{"formula": "a-InGaZnO₄ (cooling rate 3 K/ps)", "case": "O atom (bonded to 2 In and 2 Zn at 2.00 to 2.25 Å), defect-free, quenched sample 4", "xc": "LAK on r2SCAN geometries", "remark": "such values missed their lab check; a learned potential made the glass", "C_Q(¹⁷O) [MHz]": 1.71}